Calculations on FrLi3S2 (P-3m1, no. 164) with DFT (PBEsol) yield a lowest ω_opt(Γ) (< 0 if imaginary) of -65.03 cm-1, an average ε_∞ of 3.105, a long-wavelength refractive index n_∞ averaged over polarisation directions of 1.762 and a birefringence n_∥ − n_⊥ relative to the optic axis of -0.066.
With MACE-MPA-0 (machine-learned potential), we obtain for HfNb2TiO8 (P2/m, no. 10) a lowest ω_opt(Γ) (< 0 if imaginary) of 48.07 cm-1.
Calculations on Ga6N3As2Sb (Cm, no. 8) with PET-MAD-S 1.6 (machine-learned potential) yield a lowest ω_opt(Γ) (< 0 if imaginary) of 59.29 cm-1.
With BEEF-vdW, we obtain for ZnIn2GeO6 (P-3m1) a lowest ω_opt(Γ) (< 0 if imaginary) of -47.73 cm-1.
Calculations on TeAsI (P3m1, no. 156) with vdW-DF yield a lowest ω_opt(Γ) (< 0 if imaginary) of 59.75 cm-1.
With PET-OMat-S (machine-learned potential), we obtain for RbTlZn2Sb2 (P-3m1, no. 164) a lowest ω_opt(Γ) (< 0 if imaginary) of 34.01 cm-1.
Calculations on W2Ru5Al (Amm2) with PET-OMat-S (machine-learned potential) yield a lowest ω_opt(Γ) (< 0 if imaginary) of 63.92 cm-1.
Calculations on thortveitite-type Mn2V2O7 with DFT (PBEsol) (remark: doubtful: it relaxed to a cell whose proportions differ from the given one's by over 8%) yield a lowest ω_opt(Γ) (< 0 if imaginary) of 95.43 cm-1.
With HSE06 hybrid DFT, we obtain for alpha-NbO2 (+2.4% shear strain between [001] and [110]) a lowest ω_opt(Γ) (< 0 if imaginary) of 75.50 cm-1.
With DFT (PBEsol), we obtain for TlNiScF6 (P312, no. 149) a lowest ω_opt(Γ) (< 0 if imaginary) of 53.95 cm-1.
Calculations on InGaBi2 (P3m1) with r2SCAN meta-GGA yield a lowest ω_opt(Γ) (< 0 if imaginary) of 20.54 cm-1.
Calculations on Zr2TiGe2 (P4/mbm, no. 127) with PET-OMAD-S (machine-learned potential) yield a lowest ω_opt(Γ) (< 0 if imaginary) of 97.16 cm-1.
Calculations on C8H2F4O4 (C2/m, no. 12) with SevenNet-0+D3(BJ) (machine-learned potential) (remark: doubtful: it relaxed to a cell whose proportions differ from the given one's by over 8%) yield a lowest ω_opt(Γ) (< 0 if imaginary) of -38.29 cm-1.
With PET-MAD-S 1.6+D3(BJ) (machine-learned potential), we obtain for C7H10O5 (P21, no. 4) a lowest ω_opt(Γ) (< 0 if imaginary) of 42.46 cm-1.
With r2SCAN meta-GGA, we obtain for PtAu3Pd3Al (C2/c, no. 15) a lowest ω_opt(Γ) (< 0 if imaginary) of 29.18 cm-1.
With PET-OMat-S (machine-learned potential), we obtain for Sc4Ir2Zn (R-3m) a lowest ω_opt(Γ) (< 0 if imaginary) of 75.52 cm-1.
Calculations on CoNi5 (P4/mmm, no. 123) with MEAM (force field) yield a lowest ω_opt(Γ) (< 0 if imaginary) of 109.7 cm-1.
With PET-OMat-S (machine-learned potential), we obtain for Mn2Au5Si (Pbam, no. 55) a lowest ω_opt(Γ) (< 0 if imaginary) of 25.59 cm-1.
Calculations on Mo2Ag2NiAl3 (P4mm) with PET-OMat-S (machine-learned potential) yield a lowest ω_opt(Γ) (< 0 if imaginary) of 91.17 cm-1.
Calculations on NbNi8 (I4/mmm, no. 139) with SevenNet-l3i5 (machine-learned potential) yield a lowest ω_opt(Γ) (< 0 if imaginary) of 133.9 cm-1.
With DFT (PBEsol), we obtain for Mg4AuCu2Al (C2/m, no. 12) a lowest ω_opt(Γ) (< 0 if imaginary) of 45.51 cm-1.
With MACE-MPA-0 (machine-learned potential), we obtain for Co2PtNi2Al3 (Pmm2) a lowest ω_opt(Γ) (< 0 if imaginary) of -34.59 cm-1.
With DFT (PBEsol), we obtain for AgTi4 (R-3m) a lowest ω_opt(Γ) (< 0 if imaginary) of 60.95 cm-1.
Calculations on Mg2HfZrRh2Ga2 (P-4m2) with PET-OMat-S (machine-learned potential) yield a lowest ω_opt(Γ) (< 0 if imaginary) of 39.20 cm-1.